First-principles data

- NiPt7 in Fm-3m, under biaxial strain of +2% in the (001) plane: PBEsol (remark: doubtful) magnetic moment 0.23 μB per atom
- AuPtRhMn in Pmmm: PBEsol magnetic moment 0.00 μB per atom